Simulation summary

## Co adatom on Si-terminated fluorite CoSi2(111), ideal cut, lowest-energy termination
DFT-r2SCAN results
remark: not checked against measurements; a lower form of the defect may exist; this ideal face wouldn't be stable in equilibrium
saddle-point unstable-mode frequency (absolute value): 2.7 THz